First-principles data

Task: estimate the r²SCAN+rVV10 result for an MFM capacitor at V = 0 (film: Pca21 Hf0.5Zr0.5O2 (001), both electrodes: W (110)) (8 cation planes thick, ordered alloy, bcc W strained to fit the film, abrupt single-domain model, polarization counted from cubic fluorite, with Ti in place of the metal of the electrode's first plane at its top interface, polarized toward the top interface, at the interface that the polarization points toward) (remark: not checked against measurements; the film reconstructed here).
Answer: number of contacts from film Hf to electrode Ti, normalized by interface area 12.6 per nm², smallest interatomic separation between film-side Hf and electrode-side Ti 3.01 Å and average length of interfacial contacts between Hf atoms of the film and Ti atoms of the electrode 3.22 Å

Task: estimate the r²SCAN+rVV10 result for the TiN/o-Hf0.5Zr0.5O2/TiN stack in short circuit ((001)-oriented Pca2_1 film, Ti-terminated (111) electrodes) (8 cation planes thick, ordered alloy, at +1% biaxial strain, rock-salt TiN strained to fit the film, abrupt single-domain model, polarization counted from cubic fluorite, at the interface that the polarization points away from) (remark: not checked against measurements).
Answer: number of contacts from film Hf to electrode Ti, normalized by interface area 13.6 per nm², smallest interatomic separation between film-side Hf and electrode-side Ti 2.96 Å and average length of interfacial contacts between Hf atoms of the film and Ti atoms of the electrode 3.48 Å